With r2SCAN+U, we obtain for the (11-20) surface of MgFeScO4 (R3m) a surface formation energy of 1.41 J m-2.
Calculations on the (221) surface of CoF2 (Pa-3) with r²SCAN yield a surface formation energy of 0.74 J m-2.